Within r²SCAN, a hydrogen interstitial defect in wurtzite ZnO (net charge +1 e) (remark: rough, as an atom is too loosely held to be harmonic) is found to have a stretching force constant between H and O (the nearest O) of 46.8 eV/Å², a stretching force constant between H and Zn (the nearest Zn) of 0.7 eV/Å² and a stretching force constant between H and Zn (the 2nd to 4th nearest Zn) of 1.0 eV/Å².